Compound, Space group, Method, Remark, Result, experiment
Lu2In, P63/mmc, r²SCAN, "metallic, and in good metals electrons carry most of the heat", "κe at room temperature (Wiedemann–Franz, PBEsol) 10 W/mK; K/G 1.77; longitudinal elastic wave velocity (vl) 3.36 km s⁻¹; shear wave velocity 1.91 km s⁻¹; average speed of sound 2.12 km s⁻¹; Debye temperature (ΘD) 213 K; glass limit of κ_lat 0.46 W/mK", -
Sc3NiGa3Si2, P-62m, r²SCAN, "metallic, and in good metals electrons carry most of the heat", electronic thermal conductivity LσT at room temperature (Wiedemann–Franz) 23 W/mK; K/G 1.60; longitudinal elastic wave velocity (vl) 6.20 km s⁻¹; shear wave velocity 3.62 km s⁻¹; average speed of sound 4.02 km s⁻¹; Debye temperature (ΘD) 472 K; glass limit of κ_lat 1.2 W/mK, -
Sr2ZnIn3, Cm, r²SCAN, "metallic, and in good metals electrons carry most of the heat", electronic thermal conductivity LσT at room temperature (Wiedemann–Franz) 22 W/mK; K/G 1.42; longitudinal elastic wave velocity (vl) 3.71 km s⁻¹; shear wave velocity 2.24 km s⁻¹; average speed of sound 2.47 km s⁻¹; Debye temperature (ΘD) 242 K; glass limit of κ_lat 0.49 W/mK, -
rock-salt LaSe, Fm-3m, r2SCAN+rVV10, "metallic, and in good metals electrons carry most of the heat", r²SCAN Wiedemann-Franz electronic thermal conductivity κel at room temperature 32 W/mK; K/G 2.24; longitudinal elastic wave velocity (vl) 4.35 km s⁻¹; shear wave velocity 2.30 km s⁻¹; average speed of sound 2.57 km s⁻¹; Debye temperature (ΘD) 252 K; glass limit of κ_lat 0.54 W/mK, "Debye temperature 231 K (NaCl type, calorimetric, from specific heat at helium temperatures)"
Sc3Ru3BP2, P-62m, r²SCAN, "metallic, and in good metals electrons carry most of the heat", "κe at room temperature (Wiedemann–Franz, PBEsol) 20 W/mK; K/G 1.59; longitudinal elastic wave velocity (vl) 7.15 km s⁻¹; shear wave velocity 4.18 km s⁻¹; average speed of sound 4.64 km s⁻¹; Debye temperature (ΘD) 572 K; glass limit of κ_lat 1.5 W/mK", -
Pt2CuIn, I4/mmm, r²SCAN, "metallic, and in good metals electrons carry most of the heat", electronic thermal conductivity LσT at room temperature (Wiedemann–Franz) 200 W/mK; K/G 3.17; longitudinal elastic wave velocity (vl) 4.20 km s⁻¹; shear wave velocity 1.98 km s⁻¹; average speed of sound 2.23 km s⁻¹; Debye temperature (ΘD) 267 K; glass limit of κ_lat 0.73 W/mK, -
YCuZnSi2, I-4m2, r²SCAN, "metallic, and in good metals electrons carry most of the heat", electronic thermal conductivity LσT at room temperature (Wiedemann–Franz) 28 W/mK; K/G 1.98; longitudinal elastic wave velocity (vl) 5.73 km s⁻¹; shear wave velocity 3.15 km s⁻¹; average speed of sound 3.51 km s⁻¹; Debye temperature (ΘD) 412 K; glass limit of κ_lat 1.0 W/mK, -
YRhSi, Pnma, r²SCAN, "metallic, and in good metals electrons carry most of the heat", electronic thermal conductivity LσT at room temperature (Wiedemann–Franz) 14 W/mK; K/G 1.97; longitudinal elastic wave velocity (vl) 5.69 km s⁻¹; shear wave velocity 3.13 km s⁻¹; average speed of sound 3.49 km s⁻¹; Debye temperature (ΘD) 397 K; glass limit of κ_lat 0.97 W/mK, -
BaSn, Cmcm, r²SCAN, "metallic, and in good metals electrons carry most of the heat", electronic thermal conductivity LσT at room temperature (Wiedemann–Franz) 11 W/mK; K/G 1.70; longitudinal elastic wave velocity (vl) 3.20 km s⁻¹; shear wave velocity 1.84 km s⁻¹; average speed of sound 2.04 km s⁻¹; Debye temperature (ΘD) 178 K; glass limit of κ_lat 0.33 W/mK, -
LaOsGe3, I4mm, r²SCAN, "metallic, and in good metals electrons carry most of the heat", electronic thermal conductivity LσT at room temperature (Wiedemann–Franz) 22 W/mK; K/G 1.95; longitudinal elastic wave velocity (vl) 4.49 km s⁻¹; shear wave velocity 2.48 km s⁻¹; average speed of sound 2.76 km s⁻¹; Debye temperature (ΘD) 302 K; glass limit of κ_lat 0.71 W/mK, -
TaMo4, I4/mmm, r²SCAN, "metallic, and in good metals electrons carry most of the heat", electronic thermal conductivity LσT at room temperature (Wiedemann–Franz) 150 W/mK; K/G 2.14; longitudinal elastic wave velocity (vl) 6.02 km s⁻¹; shear wave velocity 3.23 km s⁻¹; average speed of sound 3.61 km s⁻¹; Debye temperature (ΘD) 426 K; glass limit of κ_lat 1.1 W/mK, -
EuOs2P2, I4/mmm, r²SCAN, "metallic, and in good metals electrons carry most of the heat", "κe at room temperature (Wiedemann–Franz, PBEsol) 43 W/mK; K/G 1.56; longitudinal elastic wave velocity (vl) 3.94 km s⁻¹; shear wave velocity 2.32 km s⁻¹; average speed of sound 2.57 km s⁻¹; Debye temperature (ΘD) 294 K; glass limit of κ_lat 0.70 W/mK", -